Simulation summary

formula  symmetry  system  method  calculated energy band gap [eV]  lab value
rutile SnO2  P42/mnm  -0.8% uniaxial strain along [110]  HISS  4.4  unstrained SnO2 (rutile, P42/mnm): band gap 3.7 eV (0 K)